* amorphous SiO$_2$ film surface with an areal OH density of 4.1/nm², reaction O-[C8H11O2Si]* + MoCl5 → O-MoCl4* + [C8H11O2Si]Cl at a full inhibitor layer of trimethoxy(phenyl)silane (bound by SiPh(OMe)3 + H* → SiC8H11O2* + CH4O; 2.1 per nm²), surface cell area 1.45 nm², p = 10 Pa: transition-state theory on HSE06-D3(BJ)//r²SCAN+rVV10 (remark: not checked against measurements; an unconfirmed saddle; one patch of a glass that a learned potential made; the slab has a lower form; with estimated vibrations) decadic logarithm of the rate coefficient in s⁻¹ for reaction out of the adsorbed state at 400 °C -5.3